DFT results

Calculations on polar o-Hf0.5Zr0.5O2 with 18.8% of the cations replaced by Er and 4.69% of the O sites left vacant as compensation (stress-free, Hf13Zr13Er6O61 SQS supercell, one configuration) with HSE06 on r²SCAN+rVV10 geometries (remark: not checked against measurements; the polar phase is strongly distorted; a more distorted form of the stress-free polar phase is lower; 4f levels left out) yield a calculated energy band gap (counting any defect levels) of 5.4 eV.
With RPBE on rescaled PBEsol geometries, we obtain for an unsupported (0001) film with a thickness of 0.79 nm, made of Co in P6_3/mmc (d = 4 ML, current parallel to [1-100], T = 300 K) (remark: not checked against measurements; a lower magnetic state may have been missed) a width-normalized ballistic conductance at ΔE_F = -0.2 eV of 11.1 G₀/nm, a width-normalized ballistic conductance at ΔE_F = -0.1 eV of 11.2 G₀/nm, a width-normalized ballistic conductance at ΔE_F = +0.1 eV of 12.3 G₀/nm and a width-normalized ballistic conductance at ΔE_F = +0.2 eV of 13.9 G₀/nm.
Calculations on COH* on Mo(110) with RPBE//rev-vdW-DF2 (remark: the same calculation in rev-vdW-DF2 missed its lab check) yield a formation energy E_f with respect to gaseous CH4, H2O and H2 of 1.46 eV.
With ωB97M-V/SMD//B3LYP-D4, we obtain for water-induced Ti–O bond scission in aqueous TiF3-OTi(OH)3 (a molecular model of TiO2) (extra explicit H2O: 3, medium: pure water, reaction: hydrolysis) (remark: this method missed its lab check; includes the metal's uptake of water; the metal may hold too few waters; forms with a further bridge, which can be much lower, were left out) an electronic energy of the pre-reaction complex with respect to the separated reactants of -103.7 kJ mol⁻¹, an electronic activation energy ΔE‡ for breaking the Ti–O bond, referenced to infinitely separated reactants of -45.6 kJ mol⁻¹ and a product complex (PC) electronic energy relative to infinitely separated reactants of -56.3 kJ mol⁻¹.
Calculations on wurtzite AlN with Mg on 16.7% of the cation sites and Hf on 16.7% of the cation sites ((0001) film at +3% biaxial strain, one quasi-random Al32Mg8Hf8N48 cell) with r2SCAN (remark: the same calculation in HSE06 missed its lab check) yield a calculated energy band gap (counting any defect levels) of 2.4 eV.
With PBE0-D3(BJ)//ωB97X-D3(BJ), we obtain for dissociative ionization of gas-phase AlF(NH2) by electron impact to give Al(NH2)⁺ + F + 2e⁻ (remark: not checked against measurements) a thermochemical onset at 0 K of 13.23 eV.
Calculations on one CO molecule in Si4O5N2 glass (lowest-energy site in one cell, centered 3.12 Å from the nearest atom of the pristine glass, shortest O–O contact 2.99 Å) with r²SCAN+rVV10 (remark: not checked against measurements; a learned potential made the glass; for the intact gas, which may also react with the glass) yield an insertion energy (from the gas phase, negative when bound) of -0.34 eV and a zero-point correction to the dissolution energy of 0.03 eV.
Calculations on gaseous SiMe3 (name: trimethylsilyl radical) with ωB97M-V//ωB97X-D3(BJ) yield a Si 3p contribution to the hole orbital after ionisation without geometry relaxation of 65 %, a Si 3s contribution to the hole orbital after ionisation without geometry relaxation of 11 %, a H 1s contribution to the hole orbital after ionisation without geometry relaxation of 11 %, a C 2p contribution to the hole orbital after ionisation without geometry relaxation of 7 % and a √⟨r²⟩ of the orbital emptied upon vertical ionization of 1.7 Å.